First-principles data

Q: What does r2SCAN with HSE06's shift give for a-Si–Sr–O–N (36.2 at.% Si, 7.4 at.% Sr, 9.6 at.% O and 46.8 at.% N) (remark: a learned potential made the glass)?
A: The theoretical Tauc gap is 4.05 eV and the refractive index at 633 nm is 1.957.